Calculated properties

Crystal & Symmetry & System & Method & Remark & Result & measured \\
\hline
Ti$_{3}$TeS$_{2}$Se$_{3}$ & - & free-standing 2D crystal & DFT-LDA & doubtful: the cell and its end members may not have kept one structure & mixing energy relative to isostructural TiSSe and TiTeSe sheets 14.11 meV/atom & - \\
alpha-tin(II) sulfide & Pnma & free-standing 2D crystal, 2 layers & r2SCAN+rVV10 & - & ionization potential (IP) 4.56 eV & SnS (Pnma): ionisation energy 4.71 eV (single crystal, 300 K, XPS) \\
ordered Ge$_{0.25}$Si$_{0.75}$ & P3m1 & (11-20) face, 7.7 Å film, hydrogen-capped & PBE0@PBE & - & electron affinity χ 2.59 eV & - \\
Hg$_{2}$PBr & R3m & free-standing 2D crystal, 2 layers & PBE+D4 & - & density of states N(E) averaged over approximately E$_{F}$ ± 0.2 eV 0.113 states/eV per atom & - \\
Sn$_{2}$PbMg$_{3}$Se$_{6}$ & C2/m & - & DFT (PBE) & - & ΔH$_{f}$ -0.81 eV/atom & - \\
2H-tin(IV) sulfide & P-3m1 & free-standing 2D crystal, 2 layers & PBE+D3(BJ) & - & ionization potential (IP) 6.74 eV & SnS2 (P-3m1): ionisation energy 6.44 eV (single crystal, 300 K, slight surface contamination, possible band bending, XPS) \\
ordered Ge$_{0.5}$Si$_{0.5}$O$_{2}$ & C2 & - & DFT (PBE) & - & lattice parameter a 9.062 Å; b-axis length 5.080 Å; length of lattice vector c 9.031 Å & - \\
ordered W$_{0.5}$Mo$_{0.5}$ & Cmmm & (100) face, 6.3 Å film & DFT (PBE) & - & density of states N(E) averaged over approximately E$_{F}$ ± 0.2 eV 1.219 states/eV per atom & - \\
NaTaO$_{3}$ (sodium tantalum oxide) & R3c & (11-20) face, 5.5 Å film & CHGNet 0.3.0 (machine-learned potential) & - & surface formation energy 0.67 J m⁻² & - \\
ordered Hf$_{0.5}$Ti$_{0.5}$N & P2/m & - & DFT (PBEsol) & - & average distance d$_{avg}$ from Ti to the 6 nearest atoms 2.167 Å & - \\
HfS$_{3}$ (hafnium trisulphide) & P2$_{1}$/m & free-standing 2D crystal, 3 layers & r2SCAN+D3(BJ) & - & average nearest-neighbor distance 2.321 Å; height difference Δz between the highest and lowest atoms 23.62 Å; average interlayer distance d 8.884 Å & - \\
Mn2Fe2Co & C2/m & (100) surface, 5.7 Å film & PET-OMat-S (machine-learned potential) & - & surface formation energy 2.78 J m⁻² & - \\